Simulation summary

According to r2SCAN, Ag₂PdY₂ [I4/mmm] has a volume of 21.3 Å³ per atom.
According to PBEsol, MgCu2-type Pt₂Ba has a volume of 20.5 Å³ per atom.